| formula | case | functional | remark | ΔE_B(In 3d) with respect to the pristine-film In average [eV] |
|---|---|---|---|---|
| a-InGaZnO4 obtained at a quenching rate of 270 K ps⁻¹ | In atom (with a share of the trapped electrons; neighbours O at 2.12, 2.14 and 2.18 Å; nearest metal In at 2.90 Å; 3.11 Å from the defect) at interstitial H (charge -1; as a hydroxyl; nearest metals Ga at 2.5 Å, Ga at 2.6 Å, Zn at 2.6 Å, In at 2.7 Å and Ga at 2.8 Å) | HSE06 ΔSCF on r2SCAN geometries | not checked against measurements; a learned potential made the glass; it may ionize in a larger cell; metals trap two of the electrons, and in HSE06 such forms are almost never as stable as charge +1; includes a lasting rearrangement of the glass; without the cell's charged background, about 0.2 eV higher per unit of positive charge | -0.63 |